Si(111), with one H on each top Si atom, band of the bend of SiH bonded to three Si (mixed with the symmetric Si-C stretch of CH3 bonded to Si; 9 modes per cell) at the reacting site after the step Si-H* + SiMe3(NMe2) → Si-SiMe3* + HNMe2, 1.2 nm² cell by rev-vdW-DF2 (remark: not checked against measurements; the product may have lower forms) => infrared intensity I_⊥ (per cell, field perpendicular to the surface plane) 5.4 km/mol
α-cristobalite SiO2(101) with 4.9 NH2 per nm², band of the torsion of CH3 bonded to N (one mode per cell) at the reacting site after the step N-H* + Hf(NEtMe)4 → N-Hf(NEtMe)3* + HNEtMe, 1.6 nm² cell by r²SCAN+rVV10 (remark: not checked against measurements; one of several forms of this termination; the product may have lower forms) => infrared intensity I_⊥ (per cell, field perpendicular to the surface plane) 1.9 km/mol
bare Ru(0001), band of the up-and-down vibration of H bonded to three Ru (one mode per cell) at the reacting site before the step NMe2* + H* → HNMe2 (earlier: HNMe2 dissociates at a bond to H), 1.0 nm² cell by rev-vdW-DF2 (remark: not checked against measurements) => infrared intensity I_⊥ (per cell, field perpendicular to the surface plane) 0.0 km/mol
AlN(10-10), with one NH2 on each top Al and one H on each top N, band of the Al-N stretch of NH2 bonded to Al and Hf (mixed with the motion of the slab's own bonds; one mode per cell) at the reacting site after the step N-H* + Hf(NMe2)4 → N-Hf(NMe2)3* + HNMe2, 0.9 nm² cell by DFT-PBEsol (remark: not checked against measurements; the product may have lower forms; rough, from few k-points) => infrared intensity per cell, sum of the two in-plane polarizations 25 km/mol
β-Si3N4(0001) covered with NH2 (6.0 nm⁻²) and NH (6.0 nm⁻²), band of the wag of SiH2 bonded to I and N (one mode per cell) at the reacting site after the step N-H* + SiH2I2 → N-SiH2I* + HI, 1.5 nm² supercell by DFT-PBEsol (remark: not checked against measurements; the product may have lower forms; rough, from few k-points) => infrared intensity per cell, sum of the two in-plane polarizations 230 km/mol
bare monoclinic HfO2(-111), band of the C-H stretch of CH3 bonded to N (mixed with the symmetric C-H stretch of CH3 bonded to Si; the 2nd highest in wavenumber of 3 such; one mode per cell) at the reacting site after the step SiMe3(NMe2) → SiMe3* + NMe2*, 1.3 nm² cell by DFT-PBEsol (remark: not checked against measurements; the product may have lower forms) => infrared intensity I_⊥ (per cell, field perpendicular to the surface plane) 8.7 km/mol
(110)-oriented germanium with hydrogen surface termination outside the reaction site, band of the symmetric C-H stretch of CH3 bonded to Si (one mode per cell) at the reacting site after the step SiH3CH3(g) → SiH2CH3* + H* (at two bonded surface atoms (bare Ge and bare Ge)), 1.4 nm² supercell by rev-vdW-DF2 (remark: not checked against measurements; the product may have lower forms) => infrared intensity I_⊥ (per cell, field perpendicular to the surface plane) 1.7 km/mol
hydroxylated α-Al2O3(0001), with 15.3 bridging OH per nm², band of the Al-O stretch of OH bonded to two Al (mixed with the bend of OH bonded to two Al; 2 modes per cell) at the reacting site after the step O-H* + O-MoF5* → (O)2MoF4* + HF (earlier: MoF6 binds at O-H and loses F as HF), 1.4 nm² cell by DFT-PBEsol (remark: not checked against measurements; the product may have lower forms; less sure, as it couples to atoms that were held) => infrared intensity I_⊥ (per cell, field perpendicular to the surface plane) 13 km/mol